First-principles data

* one K atom on a free-standing pristine MoSe₂ monolayer with the trigonal prismatic 1H structure: HSE06+rVV10 on r²SCAN+rVV10 geometries (remark: not checked against measurements) energy barrier for passing through the monolayer from the landing site 7.61 eV
* one Ta atom on free-standing monolayer 1T-HfSe2 with one Se vacancy in the upper face: r²SCAN+rVV10 (remark: not checked against measurements; may not be converged) permeation barrier through the sheet from the upper side, relative to the adsorption site where the atom lands 1.60 eV, through-sheet diffusion barrier from below, starting at the landing site 1.94 eV
* single Au atom on freestanding 1T-SnS₂ monolayer with two S vacancies at nearest sites on opposite faces: RPBE on r²SCAN+rVV10 geometries (remark: not checked against measurements; leaving the opening costs more) energy barrier for passing through the monolayer from the landing site 0.94 eV
* single Li adatom on suspended graphene containing a triple vacancy: r²SCAN+rVV10 (remark: not checked against measurements; leaving the opening costs more) energy barrier for passing through the monolayer from the landing site 0.30 eV
* Cr on free-standing 1L h-BN with a V_B whose 3 under-coordinated rim atoms are replaced by O: rev-vdW-DF2 on r²SCAN+rVV10 geometries (remark: not checked against measurements; assumes that the spin changes freely) energy barrier for passing through the monolayer from the landing site 2.35 eV
* one W atom on free-standing pristine graphene, at 4% biaxial tension: rev-vdW-DF2 on r²SCAN+rVV10 geometries (remark: not checked against measurements; assumes that the spin changes freely) energy barrier for passing through the monolayer from the landing site 3.19 eV
* Ti single atom + V_Se(top) in free-standing 1H-WSe₂ monolayer: r²SCAN+rVV10 (remark: not checked against measurements; from below, a trap on the path costs more to leave) permeation barrier through the sheet from the upper side, relative to the adsorption site where the atom lands 3.71 eV, through-sheet diffusion barrier from below, starting at the landing site 0.78 eV
* one Sn atom on free-standing monolayer 1H-MoS2 with a vacancy of one Mo and three of its S neighbours (cut from the upper face): rev-vdW-DF2 on r²SCAN+rVV10 geometries (remark: not checked against measurements; leaving the opening costs more) permeation barrier through the sheet from the upper side, relative to the adsorption site where the atom lands 0.48 eV, through-sheet diffusion barrier from below, starting at the landing site 0.78 eV
* isolated Li atom on free-standing monolayer 1H-MoS₂ with one Re-for-Mo substitution: RPBE on r²SCAN+rVV10 geometries (remark: not checked against measurements) energy barrier for passing through the monolayer from the landing site 3.35 eV
* lone titanium (Ti) atom on free-standing monolayer h-BN with an isolated B vacancy, lattice stretched 2% in both in-plane directions: rev-vdW-DF2 on r²SCAN+rVV10 geometries (remark: not checked against measurements; leaving the opening costs more) energy barrier for passing through the monolayer from the landing site 1.07 eV
* isolated W atom on free-standing monolayer 1H-MoS₂ containing a tilt grain boundary of misorientation angle 21.8° made of 5- and 7-membered rings with Mo-Mo homoelemental bonds: r²SCAN+rVV10 (remark: not checked against measurements; a trap on the path costs more to leave; leaving the opening costs more) energy barrier for passing through the monolayer from the landing site 0.45 eV
* one Ni atom on free-standing graphene with a divacancy rebuilt as three pentagons and three heptagons: rev-vdW-DF2 on r²SCAN+rVV10 geometries (remark: not checked against measurements) energy barrier for passing through the monolayer from the landing site 2.45 eV
* one Sb atom on free-standing monolayer 1T-SnS2 with two S vacancies, one in each face and as close as they can be: RPBE on r²SCAN+rVV10 geometries (remark: not checked against measurements) energy barrier for passing through the monolayer from the landing site 1.93 eV, barrier to cross the sheet from its most stable binding site 1.95 eV
* isolated Re atom on a suspended pristine 1T-ZrS₂ monolayer: r²SCAN+rVV10 (remark: not checked against measurements) energy barrier for passing through the monolayer from the landing site 1.77 eV
* one Mo atom on free-standing graphene with a single C vacancy, at 4% biaxial tension: RPBE on r²SCAN+rVV10 geometries (remark: not checked against measurements; leaving the opening costs more) energy barrier for passing through the monolayer from the landing site 3.03 eV
* one Sn atom on free-standing pristine monolayer 1H-MoTe2: HSE06+rVV10 on r²SCAN+rVV10 geometries (remark: not checked against measurements; the top is a crossing of two electronic states; a trap on the path costs more to leave; assumes that the spin changes freely) energy barrier for passing through the monolayer from the landing site 2.02 eV